Simulation summary

| crystal | symmetry | system | functional | result |
|---|---|---|---|---|
| rock-salt GaTe | - | biaxially strained by +2.25% in the (001) plane | DFT (LDA) | lowest q = 0 optical phonon frequency ν_opt (minus sign if imaginary) 47.65 cm⁻¹ |
| orthorhombic ordered BaSn0.5Ge0.5 | Amm2 | biaxially strained by +2.25% in the (001) plane | MACE-MPA-0 (machine-learned potential) | lowest q = 0 optical phonon frequency ν_opt (minus sign if imaginary) 56.83 cm⁻¹ |
| orthorhombic Y2PdNiAl4 | Amm2 | - | DFT-PBEsol | lowest q = 0 optical phonon frequency ν_opt (minus sign if imaginary) 116.4 cm⁻¹; electron-phonon coupling constant λ 0.301; 300 K electron mean free path 7.274 nm |
| 27R-SiC | - | - | non-SCC DFTB (tight binding) | lowest q = 0 optical phonon frequency ν_opt (minus sign if imaginary) 102.6 cm⁻¹ |